MnPd2PtO6 [Cmmm, orthorhombic] (under biaxial strain of -0.75% in the (001) plane) was studied in PBEsol, where its volume equals 11.0 Å³/atom. Within r2SCAN, MgCdS2 [P-4m2] is found to have a volume of 24.0 Å³/atom. Within vdW-DF3-opt2, KCo2P2 [I4/mmm, tetragonal] is found to have a volume of 17.2 Å³/atom. Within HSE06, FrBrCl [C2/m] is found to have a volume of 46.2 Å³/atom. Within AM05+SOC, LiCaZrAu [F-43m, cubic] is found to have a volume of 20.8 Å³/atom. Ba2ZrPdO6 [Fm-3m, cubic] was studied in MACE-MPA-0+D3(BJ) (machine-learned potential), where its volume equals 14.1 Å³/atom. RbNaIn2Si2 [P4mm, tetragonal] was studied in optB86b-vdW, where its volume equals 28.0 Å³/atom. Within OFR2, CaHN [I4mm, tetragonal] is found to have a volume of 11.5 Å³/atom.